Q: What does r2SCAN molecular dynamics give for one impact of a neutral 25 eV H atom on bare MgO(100) (incident along the normal, on a line that passes 1.09 Å from O at the top and 1.11 Å from Mg at the top, slab at 0 K, depths below the host's highest atom, negative above it) (remark: one trajectory, not a mean)?
A: The rise in potential energy 34.1 fs into the simulation is 3.09 eV and the rise in potential energy 76 fs into the simulation is 2.00 eV.